Computed values

potassium copper silver arsenide (K4CuAgAs2) (C2/m) / r²SCAN+rVV10 / mean Bader basin volume (K) 22.6 Å³ / mean Bader basin volume (Cu) 24.2 Å³ / mean Bader basin volume (Ag) 30.4 Å³ / mean Bader basin volume (As) 39.5 Å³
GdV(PO4)2 (C2) / DFT-HSE06 / calculated band gap 3.48 eV
C20H28CuNa2O26 (C2/m) / DFT-HSE06 / calculated band gap 3.57 eV
Fr2SiF6 (Fm-3m) / DFT-HSE06 / calculated band gap 8.70 eV
AsSeS (P21) / DFT-HSE06 / calculated least direct gap 2.23 eV / calculated band gap with spin-orbit coupling 1.91 eV
Cu5Au5Zn2 intermetallic (C2/m) / DFT-r2SCAN / states at the Fermi level 0.27 per eV per atom
Ra4Au intermetallic (Pm-3m) / DFT-r2SCAN / wavelength (dip in reflectance) 410 nm / reflectance (dip in reflectance) 59 %
LaZn4Ga3 intermetallic (P4/mmm) / DFT-r2SCAN / interband ε2 (3 eV) 21 / interband ε2 (5 eV) 6.6